Calculated properties

compound & symmetry & case & measured & theory & remark & formation energy [eV/atom] \\
\hline
SnHgS$_{2}$ & P4/mmm & - & - & DFT-PBEsol & - & -0.28 \\
L10-ordered MnGa & - & - & - & SevenNet-0 (machine-learned potential) & - & -0.15 \\
Sc$_{2}$AlBN$_{4}$ & Cm & - & - & PET-OMAD-S (machine-learned potential) & - & -1.27 \\
ordered Y$_{3}$Sc$_{0.5}$Ga$_{0.5}$N$_{4}$ & C2/m & - & - & DFT-PBEsol & - & -1.63 \\
PbAlSiH & P3m1 & - & - & optB88-vdW & - & 0.19 \\
ScCrB$_{4}$ & Pmmm & - & - & DFT-PBE & - & -0.63 \\
In$_{3}$N$_{2}$P & P3m1 & - & - & optB86b-vdW & doubtful: it includes the strain energy of another functional's geometry & 0.05 \\
Na$_{4}$PtPd & R$\bar{3}$m & - & - & DFT-PBE & doubtful: it includes the strain energy of another functional's geometry & 0.07 \\
Cs$_{2}$KNiF$_{5}$ & P4/mbm & - & - & PBE+U & - & -2.56 \\
PbRu$_{2}$NbO$_{6}$ & P4/mmm & - & - & DFT-r2SCAN & doubtful: it includes the strain energy of another functional's geometry & -1.00 \\
GeBi$_{2}$In$_{2}$Se$_{7}$ & P$\bar{3}$m1 & - & - & DFT (LDA) & doubtful: it includes the strain energy of another functional's geometry & -0.37 \\
MoIr & R-3m & - & - & MACE-MPA-0 (machine-learned potential) & - & -0.10 \\
HfZrNiP & P2$_{1}$/m & - & - & MS2 & doubtful: it includes the strain energy of another functional's geometry & -0.97 \\
CoAg$_{3}$ & Pmm2 & - & - & PW91 & doubtful: it includes the strain energy of another functional's geometry & 0.37 \\
RuCoIrSi$_{6}$ & Imm2 & - & - & SevenNet-l3i5 (machine-learned potential) & doubtful: it relaxed to a cell whose proportions differ from the given one's by over 8% & -0.50 \\
RuPd$_{2}$NiSi$_{8}$ & Cm & - & - & PET-OMat-S (machine-learned potential) & - & -0.29 \\
W2Mo2S7Se & Pm & - & - & r2SCAN+D3(BJ) & - & -0.98 \\
TiSiC$_{2}$ & P6$_{3}$mc & - & - & DFT-PBEsol & - & -0.10 \\
K$_{3}$Sb$_{2}$Cl$_{9}$ & P321 & - & - & DFT-PBEsol & - & -1.40 \\
K$_{4}$ZnPAs & R3m & - & - & MACE-MPA-0 (machine-learned potential) & - & -0.43 \\
SnGe$_{2}$ & I4/mmm & - & - & rSCAN & doubtful: it includes the strain energy of another functional's geometry & 0.44 \\
AgMgN & P6$_{3}$/mmc & - & - & PET-OMat-S (machine-learned potential) & - & 0.19 \\
vacancy-ordered double perovskite potassium hexachlorostannate & Fm$\bar{3}$m & - & formation enthalpy = -1477 kJ/mol (298 K) & DFT-r2SCAN & - & -1.70 \\
ordered Hg$_{0.5}$Cd$_{0.5}$S & P3m1 & - & - & rev-vdW-DF2 & - & -0.44 \\
ordered HgS$_{0.25}$Se$_{0.25}$Te$_{0.5}$ & Pmm2 & - & - & DFT-PBE & - & -0.01 \\
YLaSi$_{2}$O$_{7}$ & C2 & - & - & rSCAN & doubtful: it includes the strain energy of another functional's geometry & -3.44 \\
SnSi$_{5}$C$_{6}$ & Pm & - & - & MACE-MPA-0 (machine-learned potential) & - & -0.04 \\
NaLiNb2O6 & R3 & - & - & DFT-PBEsol & - & -2.60 \\
Co$_{3}$PdSi$_{8}$ & C2/m & - & - & DFT-r2SCAN & - & -0.37 \\
ordered Cd$_{0.5}$Hg$_{0.5}$Se & P4/mmm & input structure in space group P4/mmm & - & LAK & doubtful: it includes the strain energy of another functional's geometry & -0.23 \\
LiCo2O4 & Imma & - & - & DFT-PBEsol & not the ground state & -1.21 \\
Ag$_{3}$Cu$_{2}$NiIn$_{2}$ & Amm2 & - & - & PET-OMat-S (machine-learned potential) & - & 0.04 \\